Computed values

Formula  Space group  Case  Functional  Cell volume per atom [Å³ per atom]
CdSnTe2  P4mm  -  rVV10  34.1
MgZnAl4O8  F-43m  at 10 GPa  rigid-ion Morse (force field)  9.0
TiAl  P-6m2  -  DFT-PBE  16.7
YCuOS  Pmm2  +2.4% biaxial strain in the (001) plane  DFT-r2SCAN  17.4
TiPtSi  F-43m  -  DFT-r2SCAN  16.8
Pd2MnPt3Ni2  Cmmm  -  DFT-PBEsol  13.6
LuVS4  I41/amd  -  DFT-PBEsol  22.4
YScBN3  I4mm  -  DFT-PBEsol  11.7